Nb3TaAsP3 [Cm], neutral As on the Nb site (AsNb) (site 1 of 6), 32-atom supercell, referenced to the pure elements by LDA (remark: doubtful: it includes the strain energy of another functional's geometry) => formation energy E_f 4.3 eV